DFT results

GGA-PBEsol gives a neutral O vacancy (4-fold site) in SrTcO3 in Imma (30-atom cell, from the pure elements) an E$_{form}$ of 4.2 eV.

r2SCAN meta-GGA gives a neutral Ir-on-Te antisite in La6IrTe2 in P31m (27-atom cell, from the pure elements) an E$_{form}$ of 2.9 eV.